First-principles data

## CaPd₂Ge (space group #62)
r²SCAN results
real part of the dielectric function at 633 nm: 2.9
imaginary dielectric function ε_2(633 nm): 15

## Cs₄Sb₂S₅ (space group #8)
r2SCAN+rVV10 results
formation enthalpy: -1.06 eV per atom

## ordered Ba₀.₅Sr₀.₂₅Ca₀.₂₅ (space group #216)
r²SCAN results
formation enthalpy: 0.01 eV per atom

## CuNiSe₄ (space group #12)
r²SCAN results
plasma frequency: 4.57 eV
rms electron group velocity at E_F: 6.26 ×10⁵ m/s
ρλ: 15.6 ×10⁻¹⁶ Ω m²
plasma frequency along the direction where it is lowest: 3.54 eV
largest principal value of ω_p: 5.10 eV
ρλ product along the best axis: 12.9 ×10⁻¹⁶ Ω m²